an optimally tuned hybrid (PBE-based, with a spin-orbit correction) predicts that ZrRhSb in F-43m has a theoretical E<sub>g</sub>,dir − E<sub>g</sub>,fund (OT hybrid functional) of 0.91 eV.

an optimally tuned hybrid (PBE-based, with a spin-orbit correction) gives half-Heusler ZrIrSb a theoretical E<sub>g</sub>,dir − E<sub>g</sub>,fund (OT hybrid functional) of 0.40 eV.

an optimally tuned hybrid (PBE-based, with a spin-orbit correction) gives defect chalcopyrite ZnAl<sub>2</sub>Se<sub>4</sub> a theoretical E<sub>g</sub>,dir − E<sub>g</sub>,fund (OT hybrid functional) of 0.00 eV.

an optimally tuned hybrid (PBE-based, with a spin-orbit correction) predicts that Mo3O2S7 in Amm2 has a theoretical E<sub>g</sub>,dir − E<sub>g</sub>,fund (OT hybrid functional) of 0.02 eV.